With transition-state theory with Eckart tunneling on PW6B95-D3(BJ)//ωB97X-D3(BJ), we obtain for the gas-phase insertion SiHCl3 + GeH2 → GeH3SiCl3 (remark: the same calculation in ωB97M-V missed its lab check on rates; a lower saddle may exist; overstated, as the saddle lies below the reactants; may be far slower at low pressure) a log10 of the rate constant in cm³ molecule⁻¹ s⁻¹ (100 °C, high-pressure limit) of -11.9, a log10 of the rate constant in cm³ molecule⁻¹ s⁻¹ (200 °C, high-pressure limit) of -12.2, a log10 of the rate constant in cm³ molecule⁻¹ s⁻¹ (300 °C, high-pressure limit) of -12.5 and a log10 of the rate constant in cm³ molecule⁻¹ s⁻¹ (400 °C, high-pressure limit) of -12.6.
Calculations on the formation of RhH(Me-amd)Br(CO)2 from Rh(Me-amd)(CO)2 and HBr by gas-phase oxidative addition (Me-amd: N,N'-dimethylacetamidinate) with transition-state theory with Eckart tunneling on PBE0-D3(BJ)//ωB97X-D3(BJ) (remark: the same calculation in ωB97M-V missed its lab check on rates; may be far slower at low pressure) yield a log10 of the rate constant in cm³ molecule⁻¹ s⁻¹ (100 °C, high-pressure limit) of -18.1, a log10 of the rate constant in cm³ molecule⁻¹ s⁻¹ (200 °C, high-pressure limit) of -17.2, a log10 of the rate constant in cm³ molecule⁻¹ s⁻¹ (300 °C, high-pressure limit) of -16.5 and a log10 of the rate constant in cm³ molecule⁻¹ s⁻¹ (400 °C, high-pressure limit) of -16.1.
Calculations on the reaction of Si(CH3)4 with HBr to form SiBr(CH3)3 and CH4 in the gas phase with transition-state theory with Eckart tunneling on ωB97M-V//ωB97X-D3(BJ) (remark: this method missed its lab check on rates) yield a log10 of the rate constant in cm³ molecule⁻¹ s⁻¹ (100 °C, high-pressure limit) of -32.1, a log10 of the rate constant in cm³ molecule⁻¹ s⁻¹ (200 °C, high-pressure limit) of -28.0, a log10 of the rate constant in cm³ molecule⁻¹ s⁻¹ (300 °C, high-pressure limit) of -25.3 and a log10 of the rate constant in cm³ molecule⁻¹ s⁻¹ (400 °C, high-pressure limit) of -23.4.
Calculations on the gas-phase abstraction reaction between Cu(Me-amd) and CH3 producing Cu(CH3NC(CH2)NCH3) plus CH4 (Me-amd: N,N'-dimethylacetamidinate) with transition-state theory with Eckart tunneling on ωB97M-V//ωB97X-D3(BJ) (remark: not checked against measurements) yield a log10 of the rate constant in cm³ molecule⁻¹ s⁻¹ (100 °C, high-pressure limit) of -18.5, a log10 of the rate constant in cm³ molecule⁻¹ s⁻¹ (200 °C, high-pressure limit) of -17.5, a log10 of the rate constant in cm³ molecule⁻¹ s⁻¹ (300 °C, high-pressure limit) of -16.8 and a log10 of the rate constant in cm³ molecule⁻¹ s⁻¹ (400 °C, high-pressure limit) of -16.2.
Calculations on the reaction of Ti(OH)F3 with H2O to form Ti(OH)2F2 and HF in the gas phase with transition-state theory with Eckart tunneling on PBE0-D3(BJ)//ωB97X-D3(BJ) (remark: the same calculation in ωB97M-V missed its lab check on rates) yield a log10 of the rate constant in cm³ molecule⁻¹ s⁻¹ (100 °C, high-pressure limit) of -19.0, a log10 of the rate constant in cm³ molecule⁻¹ s⁻¹ (200 °C, high-pressure limit) of -17.9, a log10 of the rate constant in cm³ molecule⁻¹ s⁻¹ (300 °C, high-pressure limit) of -17.2 and a log10 of the rate constant in cm³ molecule⁻¹ s⁻¹ (400 °C, high-pressure limit) of -16.7.
With transition-state theory with Eckart tunneling on r2SCAN-D4//ωB97X-D3(BJ), we obtain for the metathesis reaction BH2CH3 + SiH4 → BH3 + SiH3CH3 in the gas phase (remark: not checked against measurements) a log10 of the rate constant in cm³ molecule⁻¹ s⁻¹ (100 °C, high-pressure limit) of -22.9, a log10 of the rate constant in cm³ molecule⁻¹ s⁻¹ (200 °C, high-pressure limit) of -21.0, a log10 of the rate constant in cm³ molecule⁻¹ s⁻¹ (300 °C, high-pressure limit) of -19.7 and a log10 of the rate constant in cm³ molecule⁻¹ s⁻¹ (400 °C, high-pressure limit) of -18.8.
With transition-state theory with Eckart tunneling on PBE0-D3(BJ)//ωB97X-D3(BJ), we obtain for the gas-phase protolysis SiBr2I2 + HI → SiBrI3 + HBr (remark: the same calculation in ωB97M-V missed its lab check on rates) a log10 of the rate constant in cm³ molecule⁻¹ s⁻¹ (100 °C, high-pressure limit) of -34.7, a log10 of the rate constant in cm³ molecule⁻¹ s⁻¹ (200 °C, high-pressure limit) of -30.2, a log10 of the rate constant in cm³ molecule⁻¹ s⁻¹ (300 °C, high-pressure limit) of -27.3 and a log10 of the rate constant in cm³ molecule⁻¹ s⁻¹ (400 °C, high-pressure limit) of -25.2.
Calculations on the gas-phase ligand exchange SiH2I2 + Al(N(CH3)2)3 → SiH2IN(CH3)2 + Al(N(CH3)2)2I with transition-state theory with Eckart tunneling on PW6B95-D3(BJ)//ωB97X-D3(BJ) (remark: not checked against measurements; overstated, as the saddle lies below the reactants) yield a log10 of the rate constant in cm³ molecule⁻¹ s⁻¹ (100 °C, high-pressure limit) of -14.1, a log10 of the rate constant in cm³ molecule⁻¹ s⁻¹ (200 °C, high-pressure limit) of -14.4, a log10 of the rate constant in cm³ molecule⁻¹ s⁻¹ (300 °C, high-pressure limit) of -14.6 and a log10 of the rate constant in cm³ molecule⁻¹ s⁻¹ (400 °C, high-pressure limit) of -14.8.
With transition-state theory with Eckart tunneling on ωB97M-V//ωB97X-D3(BJ), we obtain for the gas-phase protolysis SiF(CH3)3 + HF → SiF2(CH3)2 + CH4 (remark: this method missed its lab check on rates) a log10 of the rate constant in cm³ molecule⁻¹ s⁻¹ (100 °C, high-pressure limit) of -30.3, a log10 of the rate constant in cm³ molecule⁻¹ s⁻¹ (200 °C, high-pressure limit) of -26.7, a log10 of the rate constant in cm³ molecule⁻¹ s⁻¹ (300 °C, high-pressure limit) of -24.4 and a log10 of the rate constant in cm³ molecule⁻¹ s⁻¹ (400 °C, high-pressure limit) of -22.7.
Calculations on the gas-phase protolysis B(CH3)3 + CH3C(O)OH → B(CH3)2(OC(CH3)(O)) + CH4 with transition-state theory with Eckart tunneling on ωB97M-V//ωB97X-D3(BJ) (remark: this method missed its lab check on rates) yield a log10 of the rate constant in cm³ molecule⁻¹ s⁻¹ (100 °C, high-pressure limit) of -20.0, a log10 of the rate constant in cm³ molecule⁻¹ s⁻¹ (200 °C, high-pressure limit) of -19.1, a log10 of the rate constant in cm³ molecule⁻¹ s⁻¹ (300 °C, high-pressure limit) of -18.4 and a log10 of the rate constant in cm³ molecule⁻¹ s⁻¹ (400 °C, high-pressure limit) of -17.9.
Calculations on the gas-phase abstraction Sc(acac)3 + H → Sc(CH3C(O)CHC(CH2)O)(acac)2 + H2 (acac: acetylacetonate) with transition-state theory with Eckart tunneling on ωB97M-V//ωB97X-D3(BJ) (remark: not checked against measurements) yield a log10 of the rate constant in cm³ molecule⁻¹ s⁻¹ (100 °C, high-pressure limit) of -14.2, a log10 of the rate constant in cm³ molecule⁻¹ s⁻¹ (200 °C, high-pressure limit) of -13.4, a log10 of the rate constant in cm³ molecule⁻¹ s⁻¹ (300 °C, high-pressure limit) of -12.8 and a log10 of the rate constant in cm³ molecule⁻¹ s⁻¹ (400 °C, high-pressure limit) of -12.4.
Calculations on the gas-phase protolysis Sn(CH3)I3 + HI → SnI4 + CH4 with transition-state theory with Eckart tunneling on CCSD(T)//ωB97X-D3(BJ) (remark: the same calculation in ωB97M-V missed its lab check on rates; its basis overbinds saddles with such heavy atoms, so the barrier is probably too low) yield a log10 of the rate constant in cm³ molecule⁻¹ s⁻¹ (100 °C, high-pressure limit) of -34.1, a log10 of the rate constant in cm³ molecule⁻¹ s⁻¹ (200 °C, high-pressure limit) of -30.0, a log10 of the rate constant in cm³ molecule⁻¹ s⁻¹ (300 °C, high-pressure limit) of -27.2 and a log10 of the rate constant in cm³ molecule⁻¹ s⁻¹ (400 °C, high-pressure limit) of -25.2.
With transition-state theory with Eckart tunneling on ωB97M-V//ωB97X-D3(BJ), we obtain for the gas-phase protolysis V(N(CH3)2)4 + N2H4 → V(N(CH3)2)3(NH2NH) + HN(CH3)2 (remark: this method missed its lab check on rates; part of the path wasn't followed, so the barrier may be higher) a log10 of the rate constant in cm³ molecule⁻¹ s⁻¹ (100 °C, high-pressure limit) of -23.5, a log10 of the rate constant in cm³ molecule⁻¹ s⁻¹ (200 °C, high-pressure limit) of -21.6, a log10 of the rate constant in cm³ molecule⁻¹ s⁻¹ (300 °C, high-pressure limit) of -20.3 and a log10 of the rate constant in cm³ molecule⁻¹ s⁻¹ (400 °C, high-pressure limit) of -19.4.
Calculations on the gas-phase protolysis Ta((CH3)3CN)(N(CH3)2)3 + CH3OH → Ta((CH3)3CN)(N(CH3)2)2(CH3O) + HN(CH3)2 with transition-state theory with Eckart tunneling on PBE0-D3(BJ)//ωB97X-D3(BJ) (remark: the same calculation in ωB97M-V missed its lab check on rates; overstated, as the saddle lies below the reactants) yield a log10 of the rate constant in cm³ molecule⁻¹ s⁻¹ (100 °C, high-pressure limit) of -12.1, a log10 of the rate constant in cm³ molecule⁻¹ s⁻¹ (200 °C, high-pressure limit) of -12.7, a log10 of the rate constant in cm³ molecule⁻¹ s⁻¹ (300 °C, high-pressure limit) of -13.0 and a log10 of the rate constant in cm³ molecule⁻¹ s⁻¹ (400 °C, high-pressure limit) of -13.2.
Calculations on the reaction of Ti(OH)Cl3 with H2O to form Ti(OH)2Cl2 and HCl in the gas phase with transition-state theory with Eckart tunneling on CCSD(T)//ωB97X-D3(BJ) (remark: the same calculation in ωB97M-V missed its lab check on rates; its basis overbinds saddles with such heavy atoms, so the barrier is probably too low) yield a log10 of the rate constant in cm³ molecule⁻¹ s⁻¹ (100 °C, high-pressure limit) of -20.0, a log10 of the rate constant in cm³ molecule⁻¹ s⁻¹ (200 °C, high-pressure limit) of -18.7, a log10 of the rate constant in cm³ molecule⁻¹ s⁻¹ (300 °C, high-pressure limit) of -17.9 and a log10 of the rate constant in cm³ molecule⁻¹ s⁻¹ (400 °C, high-pressure limit) of -17.2.
With transition-state theory with Eckart tunneling on r2SCAN-D4//ωB97X-D3(BJ), we obtain for the gas-phase protolysis Zr(N(CH3)2)4 + N2H4 → Zr(N(CH3)2)3(NH2NH) + HN(CH3)2 (remark: the same calculation in ωB97M-V missed its lab check on rates; overstated, as the saddle lies below the reactants) a log10 of the rate constant in cm³ molecule⁻¹ s⁻¹ (100 °C, high-pressure limit) of -13.2, a log10 of the rate constant in cm³ molecule⁻¹ s⁻¹ (200 °C, high-pressure limit) of -13.6, a log10 of the rate constant in cm³ molecule⁻¹ s⁻¹ (300 °C, high-pressure limit) of -13.8 and a log10 of the rate constant in cm³ molecule⁻¹ s⁻¹ (400 °C, high-pressure limit) of -13.9.